| formula | space group | functional | result |
|---|---|---|---|
| BaAgGaF$_{6}$ | #149 | DFT (r2SCAN) | shear modulus 12.9 GPa; Young's modulus 36.0 GPa; Poisson ratio 0.39; density 4.68 g/cm³; hydrostatic bulk modulus 51.9 GPa; universal anisotropy index 2.9 |
| SrRh$_{2}$O$_{4}$ | #80 | DFT (r2SCAN) | volume 13.1 Å³ per atom |
| Cs2CaYbAs2 | P-4m2 | r²SCAN+rVV10 | colour CIELAB (L*) 56; colour CIELAB (a*) -1; colour CIELAB (b*) -9; colour CIELAB (C*) 9 |
| Lu5Ir2 | C2/c | DFT (r2SCAN) | colour CIELAB (L*) 73; colour CIELAB (a*) 1; colour CIELAB (b*) 1; colour CIELAB (C*) 2 |